Computed values

Ag3CdNiSe4 (P-43m), +1% uniaxial strain along [001] by PET-OMat-S (machine-learned potential) → energy relative to the unstrained cell 0.091 meV/atom, uniaxial stress, positive in tension 0.100 GPa
KLaIrO4 (I4mm, #107), -0.75% biaxial strain parallel to (110) by DFT (PBEsol) → strain normal to the (110) plane 0.725 %